DFT results

H2 on the (110) surface of molybdenum precovered with 3.6 bromine atoms per nm² (slab cell with a surface area of 1.12 nm²) was studied in optB88-vdW//rev-vdW-DF2 (remark: the same calculation in rev-vdW-DF2 missed its lab check on clean surfaces; it may split as it lands), where its adsorption energy difference from the bare surface (positive if weaker) equals 0.02 eV. Within optB88-vdW//rev-vdW-DF2, H2 adsorbed on Ru(0001) precovered with 1.3 cymene per nm² (1.59 nm² cell, cymene: p-cymene) (remark: the same calculation in rev-vdW-DF2 missed its lab check on clean surfaces; an adsorbed state may be short-lived; it may split as it lands; the clean surface's cell may differ in width) is found to have an adsorption energy difference from the bare surface (positive if weaker) of 0.10 eV.